DFT results

CCSD(T)//ωB97X-D3(BJ) run on gas-phase negative ion formation via e⁻ + CrO2Cl → CrO2 + Cl⁻ (remark: not checked against measurements; some of this molecule's thresholds have a large triples correction; spin-contaminated) finished: thermodynamic threshold energy at 0 K = 0.17 eV
CCSD(T)//ωB97X-D3(BJ) run on electron-attachment-induced fragmentation of gaseous Zn(OAc) into OAc⁻ and a neutral zinc atom (remark: not checked against measurements) finished: thermodynamic threshold energy at 0 K = -1.01 eV
optB88-vdW//rev-vdW-DF2 run on Al(CH3CH(CH2)CH3)F/Al3Ti(110) (Al termination) (remark: the same calculation in rev-vdW-DF2 missed its lab check) finished: ΔE_form (ref. Al(s), CH4(g), HF(g), H2(g)) = -0.37 eV
PBEsol + transition-state theory with r2SCAN vibrations run on Al2Ca (Fd-3m), V_AlV_Ca (remark: the same calculation in r2SCAN missed its lab check on diffusion in compounds) finished: base-10 logarithm of the defect diffusivity in cm²/s at 300 °C = -8.8
scalar-relativistic ωB97M-V run on isolated neutral Rh–Sb diatomic system, lowest-energy state found, with respect to the isolated atoms (remark: not checked against measurements) finished: interatomic potential energy U(r) at r = 1.4 Å = 44.06 eV, interatomic potential energy U(r) at r = 1.5 Å = 27.21 eV, interatomic potential energy U(r) at r = 1.6 Å = 16.04 eV, interatomic potential energy U(r) at r = 1.8 Å = 4.276 eV, interatomic potential energy U(r) at r = 2 Å = -0.214 eV, interatomic potential energy U(r) at r = 2.2 Å = -1.500 eV
HSE06 on r2SCAN+rVV10 geometries run on bilayer of α-In2Se3 (fourfold side down) in AbBcA BcCaB stacking, stacking written from the bottom layer up, anion sites capitalized (remark: not checked against measurements; a layer's own planes slip at some shifts, so it may keep its form only by symmetry) finished: valence-band maximum (VBM) aligned to the vacuum above the slab (at a fraction 0.30 of the Γ→M line) = -6.958 eV, layer-projected weight of the valence band maximum (VBM) on layer 1 from the bottom = 0.00 %, layer-projected weight of the valence band maximum (VBM) on layer 2 from the bottom = 100 %, energy of the conduction band bottom at the zone centre with the top-side vacuum level set to zero = -6.749 eV, layer-projected weight of the conduction band minimum (CBM) on layer 1 from the bottom = 94 %, layer-projected weight of the conduction band minimum (CBM) on layer 2 from the bottom = 6 %
PBE0-D3(BJ)//ωB97X-D3(BJ) run on the gas-phase protolysis Co(acac)2 + HCOOH → Co(HCOO)(acac) + Hacac, Hacac: acetylacetone (enol), acac: acetylacetonate (remark: the same calculation in ωB97M-V missed its lab check on activation energies; the saddle lies below the separated products) finished: enthalpy change from separated reactants to the quartet-path TS at 298 K = -9.5 kJ mol⁻¹
PBEsol run on fcc elemental lead, DFT-r2SCAN optimised crystal structure finished: ballistic-limit conductance per cross-sectional area, current crossing the (001) plane = 0.957 ×10¹⁵ S/m², ballistic-limit conductance per cross-sectional area, current crossing the (110) plane = 0.866 ×10¹⁵ S/m², ballistic-limit conductance per cross-sectional area, current crossing the (111) plane = 0.914 ×10¹⁵ S/m²
RPBE ΔSCF on r2SCAN+rVV10 geometries run on (2×2) phase of fcc-site O on Ir(111) at 1/4 ML coverage, O atom (bonded to O, and to 2 Ir of the surface) of intact adsorbed O2, adsorbate coverage of 0.98 per nm² finished: O 1s core-level binding energy (CLBE, Fermi-level reference, aligned to one measured peak) = 531.37 eV
r2SCAN run on N at the coincidence interface of Ru(0001) with N-terminated WC-type TaN(0001), 1 solute per 1.01 nm², 16:13 surface unit cell match, twist angle 13.9°, TaN strain 2.2% and 2.2% (remark: this method missed its lab check; an idealized interface, with no sites tried inside the TaN; the fracture surfaces are metastable) finished: effect of solute on work of separation, per solute atom, Rice-Wang (positive = cohesion-enhancing, negative = embrittling), TaN-side fracture surface carrying the solute = 0.01 eV, W_sep(segregated) − W_sep(clean) per unit area, solute on the TaN fracture surface = 0.00 J m-2
a collision-limit estimate on ωB97M-V//PBE0-D3(BJ) run on gas-phase reaction Hf(OiPr)4 → Hf(OiPr)3 + OiPr (remark: not checked against measurements) finished: log10 k_∞ (s⁻¹), upper bound, 200 °C = -34.4, log10 k_∞ (s⁻¹), upper bound, 300 °C = -24.7, log10 k_∞ (s⁻¹), upper bound, 400 °C = -18.0
r2SCAN with a full core hole run on amorphous In-Ga-Zn oxide (In:Ga:Zn = 5:1:6), O atom (neighbours Ga at 1.91 Å (which has 4 O), Zn at 2.01 Å (4 O), In at 2.26 Å (5 O), In at 2.28 Å (5 O); 2.14 Å from the defect) at an O vacancy (charge +2; the missing O was bonded to 1 In, 1 Ga and 2 Zn; nearest metals Zn at 2.0 Å, Ga at 2.1 Å, In at 2.3 Å, Zn at 2.8 Å and Zn at 3.0 Å), 1 eV broadening, energy scale calibrated to ZnO's measured peak (remark: not checked against measurements; a learned potential made the glass) finished: cross section at the 1st of 2 maxima in the O K-edge NEXAFS spectrum = 1.12 Mb, oxygen K-edge photoabsorption cross section at peak 2 of 2 = 0.72 Mb